Calculated properties

KAs4O6I (P6/mmm) by DFT-LDA → theoretical energy gap 2.45 eV
calcium zirconate (Pnma), on the lattice of CrZrO3 by DFT (PBEsol) → theoretical energy gap 3.63 eV
SnSi$_3$C$_2$Ge$_2$ (R3m) by GFN1-xTB (tight binding) → theoretical energy gap 0.00 eV
ScRuPd (Imma) by DFT (PBEsol) → theoretical energy gap 0.00 eV
Sb2Se2Te (R-3m), +3% biaxial strain in the (0001) plane, other dimensions held by GLLB-SC → theoretical energy gap 0.64 eV
Y$_3$Si$_6$N$_{11}$ (P4bm), -2.25% biaxial strain in the (110) plane, other dimensions held by GFN1-xTB (tight binding) → theoretical energy gap 0.53 eV
ordered Si$_{0.5}$Ge$_{0.5}$ (Ama2), +2% uniaxial strain along [010] by GW (G0W0 from PBE) (remark: doubtful: the step to a band edge, which was taken from another method's bands, may not hold here) → theoretical energy gap 0.77 eV; vs experiment: Si0.5Ge0.5 (alloy, amorphous): optical gap 1.43 eV (film, hydrogenated a-Si,Ge:H, about 50 at.% Ge, magnetron sputtered, Tauc plot)
copper(II) fluoride, isolated sheet, -1.2% biaxial strain in its plane by HSEsol → theoretical energy gap 4.69 eV
Hf2ZrS2Se4, sheet, -2% biaxial strain in its plane by DFT (PBE) → theoretical energy gap 0.38 eV
CdHgZnS$_3$ (P3m1), -2.4% biaxial strain in the (0001) plane by GW (G0W0 from PBE) → theoretical energy gap 0.99 eV
Cu$_7$Zn (P2/m), +1.6% biaxial strain in the (001) plane by DFT (PBE) → theoretical energy gap 0.00 eV
VFeTiO$_5$ (Cm) by DFT (r2SCAN) → theoretical energy gap 0.52 eV